First-principles data

Mn5Ga in Cmmm, No. 65, (010) facet by r²SCAN → surface energy per unit area 1.65 J/m^2
Bi3GeS6 in Cmc21, No. 36 by r²SCAN+rVV10 → enthalpy of formation -0.33 eV per atom
TcPd2 in Immm, No. 71 by r²SCAN → B0 190 GPa
half-Heusler ZrPdSn, temperature: 300 by r²SCAN+rVV10 → maximum directional lattice thermal conductivity at 300 K from the Boltzmann transport equation with r2SCAN 15.91 W m-1 K-1, r2SCAN-BTE orientationally averaged lattice thermal conductivity at 300 K in the isotopically pure limit 17.13 W m-1 K-1, 4ph scattering rate Γ_4ph normalised by the total rate for heat-carrying modes at 300 K (BTE with r2SCAN force constants) 5.0 %, phonon MFP at 50% of cumulative κL at 300 K from the Boltzmann transport equation with r2SCAN 47.2 nm, phononic thermal conductivity κph parallel to the crystallographic a axis at 300 K from the BTE at the r2SCAN level 15.91 W m-1 K-1, lattice thermal conductivity along the b axis at 300 K (BTE, r2SCAN) 15.91 W m-1 K-1
Sc4In2O9 in P-3c1, No. 165, neutral missing oxygen atom (v_O) by r²SCAN → vacancy-induced Δμ_tot 0.00 Bohr magnetons
Ca2H3Br in P-3m1 by r²SCAN → enthalpy of formation -1.09 eV per atom
TbAgIn2 in Cmcm, No. 63 by r²SCAN → density 8.90 g/cm3, energy above the lowest-energy combination of other phases 36 meV/atom, DOS at the Fermi level 0.40 per eV per atom
LiGaSe2 in Pna21, No. 33 by the study of doping limits (r²SCAN+rVV10, against HSE06's band edges) → n-type dopability limit below the conduction-band minimum (CBM) 0.62 eV, p-type doping limit above the VBM 0.39 eV
Ca2Bi2Se5 in P-3m1, No. 164 by r²SCAN → calculated electronic band gap 1.40 eV
BaZrTeO6 in P-31c, No. 163 by r²SCAN → enthalpy of formation -2.56 eV per atom
NbCd7Sn8Sb8As8 in P1, No. 1 by r²SCAN+rVV10 → atomic volume 31.1 Å³ per atom
Zr2CuSi2 in C2/m, (311) surface by r²SCAN → WF 3.89 eV
KNaLaNbO5 in P4/nmm, No. 129 by r²SCAN → density 4.47 g/cm3, energy above the lowest-energy combination of other phases -23 meV/atom, cohesive energy (E_coh) 5.87 eV per atom
ZnIn3AsSe4 in P1, No. 1 by r²SCAN+rVV10 → atomic volume 27.3 Å³ per atom
Pb3O4 in Pbam, No. 55 by r²SCAN → electron effective mass m* 0.57 m₀
Ni4Sb3Te5 in R3, No. 146, (10-11) facet by r²SCAN (remark: on the Te side of (10−11), next to Ni) → r2SCAN activation energy for H2 dissociation from the gas phase 0.61 eV, r2SCAN TS energy for H2 dissociation relative to the gas-phase molecule and clean surface 0.61 eV
ZrFeGe2 in Pbam, No. 55 by r²SCAN → B0 132 GPa
ZrNiSi in Pnma, No. 62 by r²SCAN → elongation of the Wulff shape 1.05, flatness of the Wulff polyhedron 1.05, percentage area of the main crystallographic form in the equilibrium habit 22.4 %, weighted surface energy γ̄ (Wulff shape) 2.18 J/m^2, energy of formation for a particle 5 nanometres in size -0.681 eV per atom, sphericity Ψ of the equilibrium particle shape 0.95
TaZn3 in Pm-3m, No. 221, (311) facet by GGA-PBEsol → surface energy per unit area 2.31 J/m^2
SnHPO4 in P21/c, No. 14 by r²SCAN+rVV10 → elastic shear modulus 17 GPa, Young's modulus 44 GPa
La3ScO6 in R-3 by HSE → atomic volume 16.4 Å³ per atom
Hf2MoIn in P4/mmm, No. 123 by r²SCAN → B0 132 GPa
Ta5Si3N in P63/mcm, No. 193, isolated Os impurity by r²SCAN → solution energy of Os 0.31 eV, enthalpy of solution of Os at saturation 0.88 eV, relaxation volume of the Os solute -3.9 Å³
corundum-type Tl2O3 by r²SCAN → enthalpy of formation -0.76 eV per atom [measured: Tl2O3 (Ia-3): formation enthalpy -98 kcal/mol, or -0.85 eV/atom (298 K)]